Computed values

PBEsol on HSE06 geometries gives the complex formed by Zr substituting for Hf and N substituting for O in ferroelectric orthorhombic hafnium oxide (0 charge state, spin-1/2, at the O site with 3 Hf neighbors at an average distance of 2.10 Å, near-C1 symmetry) (remark: the electron may be partly the host's own) a spin population summed over all Hf atoms of 0.00 electrons, a spin population summed over all N atoms of 0.76 electrons, a spin population summed over all O atoms of 0.25 electrons and a spin population summed over all Zr atoms of -0.01 electrons.
DFT-r2SCAN predicts that In on Ge's site at the 90° Shockley partial in Ge in Fd-3m (Burgers vector 1/6⟨112⟩, line along ⟨110⟩, glide plane (111), core structure: glide set, with the double-period reconstruction, one defect per 16.1 Å of line) (remark: this method missed its lab check in Si) has a binding energy to the dislocation in charge state -1 (positive = attractive) of 0.61 eV.
r2SCAN+rVV10 gives the band of the Al-O stretch of OH bonded to two Al and Hf (the higher in wavenumber of 2 such; one mode per cell) at the reacting site after the step O-H* + O-HfCl3* → (O)2HfCl2* + HCl (earlier: HfCl4 binds at O-H and loses Cl as HCl) on hydroxylated α-Al2O3(0001) with a bridging OH density of 15.3 nm⁻² (computational cell 1.4 nm² in area) (remark: the product may have lower forms) an avg. bond length (stretching bonds) of 1.818 angstrom and a k_∥ (Cartesian, interatomic, along the bond) of 10.8 eV/Å².
r2SCAN+rVV10 gives the etch step (*O)3Si(NH2) + HCl(g) → (*O)3SiCl + NH3(g) (HCl replacing NH2) on (101) α-cristobalite SiO2 bearing 4.9 NH2 groups per nm² (simulation box with 1.63 nm² in-plane area) (remark: the saddle covers only a later part of the step; the surface is metastable, as it has a lower form; so low a frequency is only rough) a lower bound on the imaginary frequency of the transition state of 97 1/cm.
DFT-r2SCAN predicts that a regular Si-N bond near the nitrided SiO2/4H-SiC interface on the polar faces (0.3 Å into the amorphous SiO2 from interface 1, the Si face, (0001), of 4H-SiC against nitrided SiO2, total charge 0, reaction: among the atoms of Si-N + HCl, a step that breaks Si-C and Cl-H and forms Si-Cl, Si-C and N-H) (remark: one path at one site in one model; the reactants have a lower arrangement; not checked against measurements) has a reaction energy ΔE_r (E_FS − E_IS) of -1.56 eV.
r2SCAN+rVV10 gives a free-standing (101) film of 5 cation layers cut from tetragonal (P42/nmc) Hf0.5Zr0.5O2 (indexed on a 3.6 × 3.6 × 5.2 Å cell, Hf and Zr in alternate planes, with 4 HF taken up on each face per 45 Å² cell) (remark: not checked against measurements; it may have no barrier to the lower form; sensitive to the arrangement of H; only metastable) a mean bond length of fluorine with 3 cation neighbours on the face of lower vacuum level E_vac of 2.32 angstrom and a mean Bader (AIM) charge per F atom bonded to 3 cations at the face whose vacuum level lies lower of -0.78 e.
r2SCAN with HSE06 band edges predicts that interstitial Au in rhombohedral yttrium oxyfluoride (remark: a lower state may be missing; the guest may have taken a host atom's site; such peaks were too low in GaN) has a PL band maximum ħω_max for radiative capture of a VBM hole in charge state -1 of 1.90 eV.
RPBE ΔSCF on r2SCAN+rVV10 geometries gives an F atom (bonded to W) of intact adsorbed WF6 on adsorbate-free cubic-phase TaN(100) with structural distortion (adsorbate coverage of 0.65 per nm²) (remark: its lab check passed, but had no case like this; the thin slab distorts; the surface is metastable, as it has a lower form; a lower magnetic state wasn't used; the slab is probably too thin, so it may be 0.4 eV off; a bond of the surface opens) a F 1s binding energy (referenced to the Fermi level, calibrated to one measured line) of 683.54 eV.
optB88-vdW//rev-vdW-DF2 gives the reaction MoOCl4* → MoOCl3* + Cl* on Mo(321) precovered with 16.2 B per nm² (1.11 nm² cell) (remark: the same calculation in rev-vdW-DF2 missed its lab check on clean surfaces' barriers; it may split as it lands; the search may have missed a lower arrangement of the layer) a forward barrier E_a,fwd, referenced to the adsorbed reactant of 0.00 eV.
r2SCAN ΔSCF on r2SCAN+rVV10 geometries predicts that an O atom (in CH3O2; bonded to C, and to Si of the surface) of reacted HCOOH (turned into CH3O2 (with H from the slab, on Si)) on Si(110) with a full monolayer of H, one bound to each top Si atom (adsorbate coverage of 0.80 per nm²) (remark: other products may be lower) has an O 1s binding energy (referenced to the vacuum level of the adsorbate-free surface, calibrated to one measured line) of 536.42 eV.
DFT-r2SCAN predicts that 4H-SiC (P63mc) with O on 2.78% of the C sites (1.3×10²¹ cm⁻³) (periodic array of neutral dopants, site beside 4 Si (quasi-cubic), at the undoped r2SCAN lattice, site symmetry m, no spin-orbit coupling) (remark: not checked against measurements; another form is close in energy, and other methods may prefer it; one dopant per cell can't show mixed charge states) has a free-carrier-to-dopant ratio n_free/N_dop (carriers in host bands) of 0.00.
ωB97X-D3(BJ) predicts that the gas-phase abstraction Co(tmeda)Cl2 + O → Co(CH3N(CH2)CH2CH2N(CH3)CH3)Cl2 + OH (tmeda: tetramethylethylenediamine) (remark: spin-contaminated) has a 298 K reaction entropy at 1 bar of 16.3 J/(mol K) and a change in zero-point energy on reaction of -10.1 kJ mol⁻¹.